At the r²SCAN level, hexagonal WC shows a mean density of states in a window of roughly ±0.4 eV centred on EF of 0.134 states/eV per atom, a directionally averaged bare plasma frequency of 3.119 eV, an in-plane Drude plasma frequency of 3.141 eV, a c-axis unscreened plasma energy of 3.074 eV, a ρ × λ (directional average) of 28.36 10⁻¹⁶ Ω m² and a basal-plane resistivity scaling figure of merit (ρ0λ) of 26.86 10⁻¹⁶ Ω m².
At the GGA-PBE level, NbMo (space group Pm-3m, #221) shows a mean density of states in a window of roughly ±0.4 eV centred on EF of 0.699 states/eV per atom and an alloy formation energy referenced to the Im-3m phases of molybdenum and niobium of -124.7 meV per atom.
According to rev-vdW-DF2, Pt has a mean density of states in a window of roughly ±0.4 eV centred on EF of 1.537 states/eV per atom.
At the r²SCAN level, HfTi3C4 (space group Pm-3m, #221) shows a mean density of states in a window of roughly ±0.4 eV centred on EF of 0.133 states/eV per atom.